compound, case, method, remark, interaction energy at a separation of 0.4 Å [eV], interaction energy at a separation of 0.8 Å [eV], interaction energy at a separation of 0.9 Å [eV]
an isolated pair of neutral La and Re atoms, "lowest electronic state found, relative to the separate atoms", scalar-relativistic MP2, not checked against measurements, 8854.9, 822.7, 504.8